First-principles data

rVV10 predicts that C22H10Cl4N2 in P-1, No. 2 (at 2 GPa) has a calculated band gap of 1.23 eV. DFT-r2SCAN gives A15 PdV3 (under +3.6% shear between [110] and [001]) a calculated band gap of 0.00 eV. Experimentally, unstrained PdV3 (A15, Pm-3n) has a band gap of 0 eV (a metal, no gap). DD-r2SCANH predicts that Ag2BaC2O6 in P-3, No. 147 has a calculated band gap of 5.59 eV. optB86b-vdW predicts that AlNi3U2 in P63/mmc, No. 194 has a calculated band gap of 0.00 eV.